Computed values

| Crystal | Symmetry | Theory | Result |
|---|---|---|---|
| Ca5Ge3O11 | P-1 | r²SCAN | C24 -7.9 GPa; C25 7.4 GPa; C26 -3.9 GPa; C34 -10.9 GPa; C35 -9.8 GPa; C36 5.6 GPa |
| Tb3Ag3Ga8 | Immm | r²SCAN | C44 61.9 GPa; C55 47.8 GPa; C66 71.6 GPa |
| Li-aegirine (LiFeSi2O6) | C2/c | r2SCAN+U | C44 78.5 GPa; C55 71.5 GPa; C66 69.7 GPa; C15 26.3 GPa; C25 9.2 GPa; C35 -7.3 GPa |
| AuInSe2 | P-421m | r2SCAN+rVV10 | C11 45.9 GPa; C12 41.1 GPa; C13 17.8 GPa; C33 40.0 GPa; C44 7.5 GPa; C66 41.7 GPa |